## Al1 Ni1 Ru2 Ti2 [#156]
HSE06 results
electronic density of states near the Fermi level (within about 0.4 eV): 0.637 states/eV per atom